Computed values

r2SCAN-D4//ωB97X-D3(BJ) gives the reactant complex of the gas-phase abstraction Zn(CH3)2 + O → Zn(CH2)(CH3) + OH (triplet) (remark: not checked against measurements; a structure keeps a stray imaginary mode) a ΔH_298 with respect to the isolated reactants of -105.2 kJ/mol. PW6B95-D3(BJ)//ωB97X-D3(BJ) predicts that the encounter complex Sb(N(CH₃)₂)3·O preceding the gas-phase abstraction that forms Sb(CH₃NCH₂)(N(CH₃)₂)2 + OH (in the S = 1 spin state) (remark: not checked against measurements) has a ΔH_298 with respect to the isolated reactants of -162.2 kJ/mol.